Simulation summary

According to hybrid DFT (HSE06), P on Si's site next to P on Si's site in β-Si3N4 [P63/m] (net spin 1 μB at charge -1 and 0 μB at charge -2) (remark: it has rearranged away from the named sites; one charge is never the lowest (negative U)) has an ε(−1/−2) − E_v of 4.28 eV and an E_c − ε(−1/−2) of 1.49 eV. At the r2SCAN on HSE06 geometries level, a defect pair of an In substitutional and an Au substitutional in silicon (Si) (charge -1, spin 1/2, about Cs symmetry, nucleus: In with 3 Si at 2.53 to 2.54 Å and 1 Au at 2.74 Å, part of the defect, 3.84 Å from the atom with the most spin) shows a spin density integrated over the atom's Voronoi cell of 0.007 electrons. At the DFT (r2SCAN) level, a defect pair of a vacant P site and Te replacing P in gallium phosphide (GaP) (charge 0) (remark: such values missed their lab check, which had only other elements; one k-point can split like atoms by about 0.3 eV) shows an initial-state E_B(defective) − E_B(pristine) for P 2p, averaged over 2 atoms 4.0 Å from the defect center of 0.08 eV, an initial-state Ga 2p core-level shift ΔE_B with respect to the perfect crystal for the atom at 4.3 Å from the defect centre of 0.38 eV, an initial-state E_B(defective) − E_B(pristine) for P 2p, averaged over 3 atoms 5.0 Å from the defect center of -0.13 eV, an initial-state P 2p core-level shift ΔE_B with respect to the perfect crystal for the atom at 5.4 Å from the defect centre of 0.10 eV and an initial-state Ga 2p core-level shift ΔE_B with respect to the perfect crystal for the atom at 5.6 Å from the defect centre of -0.20 eV. At the DD-PBE0 on HSE06 geometries level, a defect pair of Si replacing B and C replacing B in h-boron nitride (at the measured lattice, charge +1, spin 1/2, about C1 symmetry, nucleus: N with 3 B at 1.45 Å, 3.0 Å from the atom with the most spin) shows an isotropic part of the nitrogen-14 hyperfine tensor of 16.2 MHz, an axial part b of the ¹⁴N hyperfine interaction (A∥ = a_iso + 2b) of 4.35 MHz, a ¹⁴N quadrupole coupling constant e²qQ/h of -0.07 MHz and a spin density integrated over the atom's Voronoi cell of 0.093 electrons. At the LAK on r2SCAN geometries level, an H atom (neighbours Zn at 1.58 Å (which has 3 O), Ga at 1.79 Å (4 O); nearest O at 2.34 and 2.59 Å) at an O vacancy holding one H (charge 0; as H on metal; the missing O was bonded to 1 Ga and 3 Zn; nearest metals Zn at 1.8 Å, Ga at 1.9 Å, Zn at 1.9 Å, Zn at 2.0 Å and Zn at 3.7 Å) in a-GaZnO (Ga:Zn = 1:1) (remark: not checked against measurements; a learned potential made the glass; it may ionize in a larger cell; this form is never the stable one in HSE06) shows an isotropic ¹H HFCC of 92 MHz, a principal hyperfine parameter A_ii of ¹H (smallest in magnitude) of 87.0 MHz, a principal value of A(¹H) with the second-largest magnitude of 88.0 MHz and a ¹H hyperfine interaction along the principal axis of strongest coupling of 101 MHz. At the r2SCAN on r2SCAN+rVV10 geometries level, a surface F atom (bonded to Hf, and to Ta of the adsorbate; 0.1 Å above the adsorbate-free surface's top heavy atom) beside intact adsorbed TaCl5 on F-terminated m-HfO₂(1̄11) (18.3 F nm⁻²) (coverage 0.76 per nm²) (remark: the surface is metastable, as it has a lower form; partly dissociated, with a bond stretched by over 18%; a bond of the surface opens) shows a ground-state Bader charge of F of -0.74 e and a q_Bader(F) with the core hole (hole charge included) of -0.02 e. At the r2SCAN-D4/SMD//B3LYP-D4 level, OH⁻ attack on an InF₂(H₂O)-OIn(OH)₂(H₂O) cluster representing In₂O₃ with In–O bond rupture in aqueous medium (3 further explicit waters, etchant at 1 mol/L, hydrolysis) (remark: this method missed its lab check; the change with temperature is unreliable; the metal has fewer neighbors than in many solids, so may react far more easily than its film; the metal may hold too few waters; ωB97M-V's barriers on metals are below measured ones; forms with a further bridge, which can be much lower, were left out) shows a log₁₀(k_TST/s⁻¹) per bond (80 °C, [etchant] = 1 M) of 8.5. According to transition-state theory on HSE06-D3(BJ)//r2SCAN+rVV10 with a ωB97M-V cluster correction, the reaction S-H* + WF6 → S-WF5* + HF (first ligand exchange) on Ge(100)-(2×1) with 0.5 ML SH and 0.5 ML H, one of each per dimer, every SH on the same side of the dimer row (1.28 nm² cell) (remark: r2SCAN+rVV10 missed its lab check on barriers) has a log10[k(300 °C)/s⁻¹], starting from the adsorbed state of 1.3 and a log10[k(400 °C)/s⁻¹], starting from the adsorbed state of 2.6. At the r2SCAN+rVV10 level, polar orthorhombic (Pca21) ZrO2 with uncompensated vacancies on 1.56% of the O sites ((001) film at 0% biaxial strain, Zr32O63 cell, uniform polarization reversal through the tetragonal structure) (remark: this method missed its lab check; real films switch at far lower fields) shows an intrinsic E_c from the steepest slope of the path (forward) of 10.6 MV/cm and an E_c,int from the path's maximum slope, backward direction of 10.7 MV/cm. At the PBEsol ΔSCF on r2SCAN+rVV10 geometries level, a surface Ti atom (bonded to 4 O, and to 2 N of the adsorbate; 1.4 Å below the adsorbate-free surface's top heavy atom) beside the adsorbed product of the step OH* + N2H4 → NHNH2* + H2O on hydroxylated anatase TiO2(001), with 4.7 terminal OH per nm² (coverage 0.78 per nm²) (remark: the real surface's full reconstruction is left out; its calibration, in a metal, may not carry over; the product may have lower forms; less sure for a transition metal in a compound) shows a binding energy E_b of the titanium 2p3/2 level with respect to the vacuum level of the surface without adsorbates (calibrated to one measured line) of 462.43 eV. According to HSE06 on r2SCAN+rVV10 geometries, rock salt AlN with Zn on 8.33% of the cation sites and Sn on 8.33% of the cation sites (stress-free, one quasi-random Al40Zn4Sn4N48 cell) (remark: not checked against measurements) has a valence band offset relative to the wurtzite phase (anion-aligned) of 0.30 eV and a LUMO level relative to the wurtzite phase's LUMO, aligned at the anions of 1.24 eV. According to r2SCAN with half a core hole, an O atom (neighbours Ga at 1.85 Å (which has 4 O), Ga at 1.85 Å (4 O), Zn at 2.02 Å (4 O)) in a-GaZnO (Ga:Zn = 2:1) (defect-free, quenched sample 4, 1 eV broadening, energy scale calibrated to ZnO's measured peak) (remark: not checked against measurements; a learned potential made the glass) has a σ_peak (O K-edge absorption, 1st of 3 peaks) of 0.93 Mb, a X-ray absorption cross-section σ at the 2nd of 3 O K-edge peaks of 1.27 Mb and a σ_abs at the 3rd of 3 O K-edge peaks of 0.51 Mb. At the DD-PBE0 on r2SCAN geometries level, Ni_i in amorphous HfSiO₄ (charge +1, mean over cells) (remark: not checked against measurements; a learned potential made the glass) shows an E_m for migration 10 Å away from the lowest-energy site of 0.92 eV. At the DFT (r2SCAN) level, an O atom (bonded to 4 In; 3.76 Å from the defect) at an O vacancy holding two H (charge +2; as one H on metal and a hydroxyl; the missing O was bonded to 1 In and 3 Zn; nearest metals Zn at 1.7 Å, In at 1.9 Å, Zn at 2.2 Å, Zn at 2.7 Å and In at 3.3 Å) in amorphous In-Zn oxide (In:Zn = 1:2) (remark: such values missed their lab check; a learned potential made the glass) shows an electric quadrupole coupling constant C_Q of the O-17 nucleus of 1.86 MHz and an asymmetry η_Q of the quadrupole coupling tensor of 0.62. At the r2SCAN with half a core hole level, an O atom (neighbours In at 2.05 Å (which has 4 O), In at 2.16 Å (5 O), In at 2.31 Å (6 O), In at 2.35 Å (6 O); 2.18 Å from the defect) at an O vacancy (charge +2; the missing O was bonded to 3 In and 1 Ga; nearest metals In at 2.4 Å, In at 2.4 Å, Ga at 2.5 Å, In at 2.6 Å and Ga at 3.1 Å) in a-InGaO (In:Ga = 1:1) (1 eV broadening, energy scale calibrated to ZnO's measured peak) (remark: such values missed their lab check; a learned potential made the glass; includes a lasting rearrangement of the glass) shows a photon energy at which the O K-edge absorption cross section first reaches 0.25 Mb of 531.42 eV, an O K-edge XAS centroid (528–548 eV) of 538.25 eV, a position of the 1st of 3 absorption peaks at the O K edge of 533.2 eV, an energy position of oxygen K-edge XANES peak 2 of 3 of 537.5 eV and an O K-edge absorption peak energy (3rd of 3 peaks) of 542.1 eV. At the PBEsol ΔSCF on r2SCAN+rVV10 geometries level, a surface Zn atom (bonded to 4 O; 2.5 Å below the adsorbate-free surface's top heavy atom) beside the adsorbed product of the step O-AlEt2* + H2O → O-AlEt(OH)* + C2H6 (earlier: AlEt3 monomer binds at O-H and loses Et as C2H6) on a-InGaZnO₄ (6.9 OH/nm²) (coverage 0.86 per nm²) (remark: its lab check passed, but had no case like this; one small patch, and a learned potential made the glass; the surface is metastable, as it has a lower form; its calibration, in a metal, may not carry over; the product may have lower forms) shows a binding energy E_b of the zinc 2p3/2 level with respect to the vacuum level of the surface without adsorbates (calibrated to one measured line) of 1025.91 eV.